{"compound": "orthorhombic zirconium disilicide", "space_group": "Cmcm, No. 63", "system": "unsupported (001) film with a thickness of 1.1 nm, made, number of atomic layers N = 6", "method": "r²SCAN", "relaxed interlayer distance between layers 1 and 2 from the top [angstrom]": 1.769, "relaxed interlayer distance between layers 2 and 3 from the top [angstrom]": 1.887, "relaxed interlayer distance between layers 3 and 4 from the top [angstrom]": 1.824}
{"compound": "orthorhombic dinickel silicide", "space_group": "Pnma, No. 62", "system": "unsupported (010) film with a thickness of 0.74 nm, made, number of atomic layers N = 4", "method": "r²SCAN", "relaxed interlayer distance between layers 1 and 2 from the top [angstrom]": 1.838, "relaxed interlayer distance between layers 2 and 3 from the top [angstrom]": 1.832, "relaxed interlayer distance between layers 3 and 4 from the top [angstrom]": 1.838}
{"compound": "hexagonal ruthenium metal", "space_group": "P63/mmc, No. 194", "system": "unsupported (11-20) film with a thickness of 0.68 nm, made, 5 atomic layers thick, top surface covered by an ordered chlorine overlayer at 5 atoms nm⁻²", "method": "r²SCAN", "remark": "magnetic here, unlike the bulk, perhaps spuriously", "relaxed interlayer distance between layers 1 and 2 from the top [angstrom]": 1.295, "relaxed interlayer distance between layers 2 and 3 from the top [angstrom]": 1.359, "relaxed interlayer distance between layers 3 and 4 from the top [angstrom]": 1.349}
{"compound": "TaC", "space_group": "Fm-3m", "system": "free-standing 1.16 nm thick (111) film, 9 atomic layers, both faces Ta-terminated", "method": "r²SCAN", "relaxed interlayer distance between layers 1 and 2 from the top [angstrom]": 1.105, "relaxed interlayer distance between layers 2 and 3 from the top [angstrom]": 1.325, "relaxed interlayer distance between layers 3 and 4 from the top [angstrom]": 1.318}